Simulation summary

Formula  Space group  Functional  Result  measured
rocksalt EuTe  -  r2SCAN+rVV10  density 6.74 g/cm³; cohesive energy 4.42 eV/atom; states at Fermi level 0.20 per eV per atom  density 6.45 g/cm³ (rock salt)
BaCdO₂  Pnma, No. 62  DFT-r2SCAN  density 6.91 g/cm³; energy above competing phases -41 meV/atom; cohesive energy 4.25 eV/atom  -
Zr₂NbCu  P4/nmm, No. 129  r2SCAN+rVV10  density 7.48 g/cm³; energy above competing phases 32 meV/atom; cohesive energy 5.78 eV/atom; states at Fermi level 0.90 per eV per atom  -
RbCoS₂  I4̄2d, No. 122  DFT-r2SCAN  density 3.60 g/cm³; energy above competing phases 59 meV/atom; cohesive energy 3.63 eV/atom; states at Fermi level 0.16 per eV per atom  -
Li₉Ag₃Bi₄  P4̄3m, No. 215  DFT-r2SCAN  density 6.55 g/cm³; energy above competing phases 25 meV/atom; cohesive energy 2.44 eV/atom  -
Li₂N₃  Pm3̄, No. 200  DFT-r2SCAN  density 1.54 g/cm³; energy above competing phases 210 meV/atom; cohesive energy 3.62 eV/atom; states at Fermi level 0.60 per eV per atom  -
SrPtGe  Pnma  DFT-r2SCAN  density 9.12 g/cm³; energy above competing phases 142 meV/atom; cohesive energy 4.64 eV/atom; states at Fermi level 0.49 per eV per atom  -
HgBrCl  P21/c  r2SCAN+rVV10  density 5.94 g/cm³; cohesive energy 1.86 eV/atom  HgBrCl (phase not stated): density 5.72 g/cm³
KNiCoF₆  Cccm, No. 66  r2SCAN+U  density 3.73 g/cm³; energy above competing phases 43 meV/atom  -
AlCrO₃  R3̄, No. 148  r2SCAN+U  density 4.63 g/cm³  -
KInBr₃  P3̄, No. 147  DFT-r2SCAN  density 3.76 g/cm³; energy above competing phases -32 meV/atom; cohesive energy 2.85 eV/atom  -
Hg4O2BrF  P-1  r2SCAN+rVV10  density 9.71 g/cm³; energy above competing phases 30 meV/atom; cohesive energy 2.04 eV/atom  -